TiSn2NbSe8 (P3m1), on the lattice of TiSn2NbS8 / rVV10 / density of states within about 0.4 eV of the Fermi energy: 0.354 states/eV per atom / Voigt–Reuss–Hill shear modulus: 33.46 GPa / isotropic Young's modulus in the Voigt–Reuss–Hill (VRH) scheme: 87.75 GPa / elastic stiffness c11: 152.0 GPa / elastic stiffness c12: 52.84 GPa / elastic stiffness c13: 47.99 GPa